First-principles data

PBEsol on HSE06 geometries gives Ag on Si's site in zinc-blende SiGe (F-43m) (an ordered alloy, charge +1, spin 1, about Cs symmetry, nucleus: Si with 4 Ge at 2.40 Å, 5.97 Å from the atom with the most spin, mean of 4 alike) a spin-up minus spin-down electron count in the atom's Voronoi cell of 0.018 electrons.
r2SCAN on HSE06 geometries predicts that an osmium-for-hafnium substitution (OsHf) in baddeleyite-type hafnium oxide (charge 0, spin 1, about C1 symmetry, nucleus: Hf with 7 O at 2.04 to 2.22 Å, 3.17 Å from the atom with the most spin) has a spin-up minus spin-down electron count in the atom's Voronoi cell of 0.002 electrons.
PBEsol on HSE06 geometries predicts that vanadium (V, which isn't a vacancy) on Ti's site in anatase TiO2 (I41/amd) (charge +2, spin 1/2, about C1 symmetry, nucleus: Ti with 6 O at 1.84 to 2.07 Å, 2.07 Å from the atom with the most spin) (remark: a lower, rearranged state exists) has a spin-up minus spin-down electron count in the atom's Voronoi cell of -0.022 electrons.
r2SCAN on HSE06 geometries predicts that a rhodium-for-zirconium substitution (RhZr) in baddeleyite (zirconia) (charge -2, spin 1/2, about C1 symmetry, nucleus: Zr with 7 O at 1.98 to 2.27 Å, 3.26 Å from the atom with the most spin) (remark: this charge is never the stable one) has a spin-up minus spin-down electron count in the atom's Voronoi cell of 0.003 electrons.
hybrid DFT (HSE06) gives N on O's site next to Si on La's site in hexagonal La2O3 (P-3m1) (charge +1, spin 1/2, on the O site with 6 La at a mean 2.73 Å, about Cs symmetry, nucleus: Si with 4 O at 1.65 to 1.68 Å, part of the defect, 3.62 Å from the atom with the most spin) (remark: this charge is never the stable one) a spin-up minus spin-down electron count in the atom's Voronoi cell of -0.001 electrons.
r2SCAN on HSE06 geometries predicts that a cadmium-for-gallium substitution (CdGa) in monoclinic gallium oxide (charge +1, spin 1, on the Ga site with 6 O at a mean 2.00 Å, about Cs symmetry, nucleus: Cd with 6 O at 2.06 to 2.20 Å, part of the defect, 2.17 Å from the atom with the most spin) has a spin-up minus spin-down electron count in the atom's Voronoi cell of 0.203 electrons.
hybrid DFT (HSE06) predicts that S on O's site next to interstitial F in α-quartz SiO2 (P3221) (charge 0, spin 1/2, about C1 symmetry, nucleus: Si with 3 O at 1.60 to 1.61 Å and 1 S at 2.09 Å, 2.09 Å from the atom with the most spin) has a spin-up minus spin-down electron count in the atom's Voronoi cell of 0.009 electrons, a net s-electron spin within the atom's projector augmented-wave sphere of -0.003 electrons, a p contribution to the site's PAW-sphere spin magnetisation of -0.005 electrons and a d-orbital spin population in the atom's PAW sphere of 0.002 electrons.
PBEsol on HSE06 geometries predicts that the vacancy-zinc pair (VAs–ZnGa) in cubic gallium arsenide (charge -1, spin 1/2, about Cs symmetry, nucleus: Ga with 4 As at 2.45 to 2.46 Å, 4.14 Å from the atom with the most spin, mean of 2 alike) (remark: this charge is never the stable one) has a spin-up minus spin-down electron count in the atom's Voronoi cell of 0.027 electrons.
PBEsol on HSE06 geometries gives interstitial Ta in 4H-SiC (P63mc) (4H polytype, charge +2, spin 1/2, about Cs symmetry, nucleus: Si with 3 C at 1.76 to 1.92 Å and 1 Ta at 2.26 Å, 2.26 Å from the atom with the most spin) a spin-up minus spin-down electron count in the atom's Voronoi cell of -0.005 electrons.
r2SCAN on HSE06 geometries predicts that silver at a substitutional site (AgC) in diamond (carbon) (charge -2, spin 1/2, about Cs symmetry, nucleus: C with 3 C at 1.47 to 1.49 Å and 1 Ag at 1.90 Å, 3.05 Å from the atom with the most spin, mean of 2 alike) has a spin-up minus spin-down electron count in the atom's Voronoi cell of 0.068 electrons.
PBEsol on HSE06 geometries predicts that the cobalt-zinc pair (Co<sub>i</sub>–Zn<sub>Si</sub>) in diamond cubic silicon (Fd-3m, no. 227) (charge -1, spin 1, about C3v symmetry, nucleus: Si with 4 Si at 2.36 to 2.39 Å and 1 Co at 2.78 Å, 2.78 Å from the atom with the most spin, mean of 3 alike) has a spin-up minus spin-down electron count in the atom's Voronoi cell of 0.004 electrons.
PBEsol on HSE06 geometries predicts that the hydrogen-strontium pair (H<sub>i</sub>–Sr<sub>Hf</sub>) in ordered Hf<sub>0.5</sub>Zr<sub>0.5</sub>O<sub>2</sub> (Pc, no. 7) (polar orthorhombic phase, Hf and Zr in alternate (001) planes, charge 0, spin 1/2, about C1 symmetry, nucleus: Hf with 7 O at 2.03 to 2.25 Å, 2.09 Å from the atom with the most spin) (remark: this charge is never the stable one) has a spin-up minus spin-down electron count in the atom's Voronoi cell of -0.009 electrons.
hybrid DFT (HSE06) predicts that N on O's site next to N on O's site in ZrSiO4 (I41/amd) (charge -1, spin 1/2, about C1 symmetry, nucleus: Zr with 7 O at 2.13 to 2.30 Å and 1 N at 2.16 Å, 2.16 Å from the atom with the most spin) (remark: this charge is never the stable one) has a spin-up minus spin-down electron count in the atom's Voronoi cell of 0.001 electrons, a net s-electron spin within the atom's projector augmented-wave sphere of -0.002 electrons and a d-orbital spin population in the atom's PAW sphere of -0.002 electrons.
r2SCAN on HSE06 geometries gives the boron-aluminum pair (BSi–AlSi) in disilicon dinitride oxide (Cmc2<sub>1</sub>, no. 36) (charge -1, spin 1/2, about C1 symmetry, nucleus: Si with 1 O at 1.61 Å and 3 N at 1.74 Å, 4.0 Å from the atom with the most spin) a spin-up minus spin-down electron count in the atom's Voronoi cell of 0.002 electrons.
r2SCAN on HSE06 geometries predicts that the nitrogen-aluminum pair (NO–AlSn) in rutile tin dioxide (charge -1, spin 1/2, about C2v symmetry, nucleus: Sn with 6 O at 2.04 to 2.07 Å, 4.78 Å from the atom with the most spin) has a spin-up minus spin-down electron count in the atom's Voronoi cell of -0.001 electrons.
PBEsol on HSE06 geometries predicts that the carbon–vacancy pair (VGe–CGe) in diamond-cubic germanium (Fd-3m, no. 227) (at the measured lattice, charge -2, spin 1, about Cs symmetry, nucleus: Ge with 4 Ge at 2.46 to 2.49 Å, 7.11 Å from the atom with the most spin, mean of 2 alike) has a spin-up minus spin-down electron count in the atom's Voronoi cell of 0.034 electrons.
DD-PBE0 on HSE06 geometries gives the zirconium-silicon pair (ZrAl–SiAl) in wurtzite aluminum nitride (P6<sub>3</sub>mc, no. 186) (charge 0, spin 1, about C1 symmetry, nucleus: Si with 4 N at 1.71 to 1.79 Å, part of the defect, 3.2 Å from the atom with the most spin) a spin-up minus spin-down electron count in the atom's Voronoi cell of 0.026 electrons.
DD-PBE0 on HSE06 geometries gives the vacancy-fluorine pair (VHf–FO) in hafnon (hafnium silicate) (charge 0, spin 1/2, about C1 symmetry, nucleus: Hf with 8 O at 2.11 to 2.27 Å, 4.17 Å from the atom with the most spin) (remark: this charge is never the stable one) a spin-up minus spin-down electron count in the atom's Voronoi cell of 0.000 electrons.
hybrid DFT (HSE06) predicts that O on P's site next to Si on Ga's site in zinc-blende GaP (F-43m) (charge -1, spin 1/2, about C1 symmetry, nucleus: P with 4 Ga at 2.35 to 2.57 Å, 2.57 Å from the atom with the most spin) (remark: this charge is never the stable one) has a spin-up minus spin-down electron count in the atom's Voronoi cell of 0.044 electrons, a net s-electron spin within the atom's projector augmented-wave sphere of 0.012 electrons, a p contribution to the site's PAW-sphere spin magnetisation of 0.008 electrons and a d-orbital spin population in the atom's PAW sphere of 0.003 electrons.
r2SCAN on HSE06 geometries predicts that the hydrogen-manganese pair (H<sub>i</sub>–Mn<sub>Ga</sub>) in wurtzite gallium nitride (charge +1, spin 2, about Cs symmetry, nucleus: Mn with 4 N at 1.89 to 2.43 Å, 1 H at 1.94 Å and 2 Ga at 2.72 Å, part of the defect and with the most spin) has a spin-up minus spin-down electron count in the atom's Voronoi cell of 3.587 electrons.
DD-PBE0 on HSE06 geometries predicts that a cobalt-for-aluminum substitution (CoAl) in sapphire (alumina) (charge -2, spin 1, about C3 symmetry, nucleus: Co with 6 O at 2.04 to 2.18 Å, part of the defect and with the most spin) has a spin-up minus spin-down electron count in the atom's Voronoi cell of 1.895 electrons.
hybrid DFT (HSE06) predicts that a niobium-for-silicon substitution (NbSi) in β-silicon nitride (charge -1, spin 1, about Cs symmetry, nucleus: Si with 4 N at 1.67 to 1.73 Å, 3.18 Å from the atom with the most spin) has a spin-up minus spin-down electron count in the atom's Voronoi cell of 0.010 electrons, a net s-electron spin within the atom's projector augmented-wave sphere of 0.004 electrons, a p contribution to the site's PAW-sphere spin magnetisation of 0.006 electrons and a d-orbital spin population in the atom's PAW sphere of 0.002 electrons.
hybrid DFT (HSE06) gives a sodium-for-indium substitution (NaIn) in cubic indium phosphide (F-43m, no. 216) (charge -1, spin 1/2, about C3v symmetry, nucleus: P with 3 In at 2.50 to 2.51 Å and 1 Na at 2.66 Å, 4.55 Å from the atom with the most spin, mean of 3 alike) a spin-up minus spin-down electron count in the atom's Voronoi cell of 0.017 electrons, a net s-electron spin within the atom's projector augmented-wave sphere of 0.001 electrons and a p contribution to the site's PAW-sphere spin magnetisation of 0.009 electrons.
r2SCAN on HSE06 geometries predicts that Mo on Ti's site in tetragonal SrTiO3 (I4/mcm) (charge 0, spin 1, about C4h symmetry, nucleus: Mo with 6 O at 1.96 to 2.02 Å, part of the defect and with the most spin) (remark: some of the distortion may be the host's own) has a spin-up minus spin-down electron count in the atom's Voronoi cell of 1.127 electrons.